formula & symmetry & theory & remark & net magnetic moment μ [μ_B/atom] \\
\hline
Ti4In2N & I41/amd & r2SCAN meta-GGA & - & 0.0 \\
ReMn3Co8Ge4 & Pm-3m & r2SCAN meta-GGA & - & 1.2 \\
Pt6AlPb & I4/mmm & r2SCAN meta-GGA & - & 0.0 \\
Ag2CdGeTe2Se2 & C2 & r²SCAN+rVV10 & - & 0.0 \\
RbNb2W13Bi2 & P4/nmm & r²SCAN+rVV10 & - & 0.0 \\
LiHf2N3 & C2/m & r²SCANh & - & 0.0 \\
Ti2Hg4N & P-3m1 & r2SCAN meta-GGA & - & 0.0 \\
Ba2SnO3 & P21/c & r2SCAN meta-GGA & - & 0.0 \\
Mg9Zn2GaSe12 & Cm & HSEsol & - & 0.0 \\
LaAlO3 & I4/mcm & r2SCAN meta-GGA & - & 0.0 \\
Pt4Sn3Sb & P63/mmc & r2SCAN meta-GGA & - & 0.0 \\
CaSnAs & P4/nmm & r²SCAN+rVV10 & - & 0.0 \\
Gd3BiO6 & C2/m & r2SCAN meta-GGA & the magnetic order is undecided & 0.2 \\
Li2In3Zr10N15 & C2 & r2SCAN meta-GGA & - & 0.0 \\
Si37C35 & P3m1 & r2SCAN meta-GGA & - & 0.0 \\
Ba4Sb2Te & Pbam & r²SCAN+rVV10 & - & 0.0 \\
ZrFeP & Pnma & r2SCAN meta-GGA & - & 0.0 \\
Li2Ga2W3TeO16 & P2 & r2SCAN meta-GGA & - & 0.0 \\
MoTc2Si & Fm-3m & revTPSS & - & 0.0 \\
ordered ZnTe0.25Se0.5S0.25 & I-42m & HSE06 hybrid DFT & - & 0.0 \\
K7Nb8O24 & R3m & r2SCAN meta-GGA & - & 0.0 \\
α-quartz GeO2 & - & HSE06 hybrid DFT & - & 0.0 \\
PuMg7B16 & P6/mmm & r2SCAN meta-GGA & - & 0.0 \\
Mn4FeGa3 & P4/mmm & r2SCAN meta-GGA & - & 1.9 \\
Th3MnSi5 & P-62c & r2SCAN meta-GGA & - & 0.0 \\
Li2Mg5Ga4Te12 & P1 & r2SCAN meta-GGA & - & 0.0 \\
ScW3N6 & P63/mcm & r2SCAN meta-GGA & - & 0.0 \\
ordered PdGe0.5Si0.5 & Pmc21 & r2SCAN meta-GGA & - & 0.0 \\
Ba2CeTcO6 & Fm-3m & r²SCAN+U & - & 0.0 \\
Sr4Ta2O9 & P21/c & r2SCAN meta-GGA & - & 0.0 \\
CsYMgTe3 & Cmcm & r²SCAN+rVV10 & - & 0.0 \\
Ca5Ge2Se2S5 & P21/m & r2SCAN meta-GGA & - & 0.0 \\